Computed values

compound	system	functional	remark	bond length from Ag to the ligand's sulfuryl O [Å]	shortest bond length from Ag to water [Å]	longest bond length from Ag to water [Å]
[Ag(SO4)(H2O)3]⁻ anion in water	distorted tetrahedral, singlet, ligand bound by 1 sulfuryl O; ligand, in any protonation state: sulfate	B3LYP-D4/C-PCM with no outer waters	a structure keeps a stray imaginary mode	2.337	2.319	2.522